Simulation summary

Calculations on a surface In atom (bonded to 4 O, and to 2 F of the adsorbate; 1.3 Å below the adsorbate-free surface's top heavy atom) beside reacted MoF6 (turned into F6MoO (with O from the slab, on In and Zn)) on amorphous InGaZnO4 with 6.9 OH per nm² (coverage 0.86 per nm²) with PBEsol ΔSCF on r2SCAN+rVV10 geometries (remark: its lab check passed, but had no case like this; one small patch, and a learned potential made the glass; the surface is metastable, as it has a lower form; other products may be lower) yield an In 3d5/2 binding energy shift relative to the substrate peak of 0.84 eV.